{"formula": "OsHBr6", "sg": "C2/m", "xc": "rVV10", "remark": "doubtful: the gap is so narrow that the bands may be inverted", "effective mass of electrons [m_0]": 1.74}
{"formula": "ordered In0.5Ga0.5P0.25Sb0.75", "sg": "Cm, no. 8", "xc": "r²SCAN", "remark": "doubtful: the gap is so narrow that the bands may be inverted", "effective mass of electrons [m_0]": 0.03}
{"formula": "Cd2MnS3", "sg": "P63mc, no. 186", "xc": "PBEsol+U+SOC", "remark": "not the ground state", "effective mass of electrons [m_0]": 0.13}
{"formula": "HgInGaTe4", "sg": "I-4, no. 82", "xc": "TASK", "remark": "doubtful", "effective mass of electrons [m_0]": 0.14}
{"formula": "Zn2HfO4", "sg": "C2/m, no. 12", "xc": "r²SCAN", "effective mass of electrons [m_0]": 0.36}
{"formula": "CuGa3As2Te2", "sg": "P-4m2, no. 115", "xc": "r²SCAN", "effective mass of electrons [m_0]": 0.04}
{"formula": "Ca3SbBrCl2", "sg": "P4/mmm, no. 123", "xc": "r²SCAN", "effective mass of electrons [m_0]": 0.42}
{"formula": "Li2LaScTe4", "sg": "P2/m, no. 10", "xc": "r2SCAN+D3(BJ)", "remark": "doubtful", "effective mass of electrons [m_0]": 0.52}
{"formula": "ordered Mg0.25Cd0.75S0.25Te0.75", "sg": "Amm2, no. 38", "xc": "PBEsol", "effective mass of electrons [m_0]": 0.08}
{"formula": "Mg2AlTaO6", "sg": "Fm-3m, no. 225", "xc": "PBEsol", "effective mass of electrons [m_0]": 0.31}
{"formula": "Ag5BiF8", "sg": "C2/m, no. 12", "xc": "r²SCAN", "effective mass of electrons [m_0]": 1.42}
{"formula": "CsScO2", "sg": "P63/mmc, no. 194", "xc": "PBEsol", "effective mass of electrons [m_0]": 0.44}